DFT results

We ran r2SCAN+rVV10//rev-vdW-DF2 on the reaction between an adsorbed hydrogen atom and adsorbed Ru(CH₃CH(CH₂)CH₃)F₄ yielding surface-bound RuF₄ and CH₃CH(CH₃)CH₃ on the aluminum-terminated RuAl(100) surface (remark: the same calculation in rev-vdW-DF2 missed its lab check; the saddle is only one stage's, and another may be higher; a much lower path may exist; DFT didn't follow the whole path) and found that its activation energy Ea (reference: reactants adsorbed separately) is 1.07 eV. When gaseous Si(NsBu2) (name: (di-sec-butylamido)silicon) is calculated with ωB97X-D3(BJ), the zero-point energy EZP is 6.925 eV.